Q: What does r²SCAN give for Fe$_{2}$TiZr in Fm$\bar{3}$m?
A: The CIE 1976 lightness is 77, the a* coordinate in CIELAB color space is -1, the b* (CIELAB color) is 0.00 and the C*$_{ab}$ is 1.

Q: What does r²SCAN give for Pd$_{5}$Mn$_{2}$Mg in I4/mmm?
A: The CIE 1976 lightness is 83, the a* coordinate in CIELAB color space is 0.00, the b* (CIELAB color) is 0.00 and the C*$_{ab}$ is 1.

Q: What does r²SCAN give for BaPdZn in P-6m2?
A: The CIE 1976 lightness is 79, the a* coordinate in CIELAB color space is -2, the b* (CIELAB color) is 9 and the C*$_{ab}$ is 9.

Task: estimate the r²SCAN result for Ba2Pd4Sn3Sb in P-4m2.
Answer: CIE 1976 lightness 79, a* coordinate in CIELAB color space 2, b* (CIELAB color) 19 and C*$_{ab}$ 19

Q: What does r²SCAN give for BaCo2Al9 in P6/mmm?
A: The CIE 1976 lightness is 81, the a* coordinate in CIELAB color space is -1, the b* (CIELAB color) is 4 and the C*$_{ab}$ is 4.

Q: What does r²SCAN give for AlIn$_{2}$Y$_{2}$ in C2/m?
A: The CIE 1976 lightness is 76, the a* coordinate in CIELAB color space is 0.00, the b* (CIELAB color) is 1 and the C*$_{ab}$ is 1.

Q: What does r²SCAN give for Pt$_{5}$SrSi$_{3}$ in Cmcm?
A: The CIE 1976 lightness is 76, the a* coordinate in CIELAB color space is 2, the b* (CIELAB color) is 4 and the C*$_{ab}$ is 4.

Task: estimate the r2SCAN+rVV10 result for MgAg$_{2}$AsSe$_{4}$ in I$\bar{4}$.
Answer: CIE 1976 lightness 57, a* coordinate in CIELAB color space 8, b* (CIELAB color) -6 and C*$_{ab}$ 10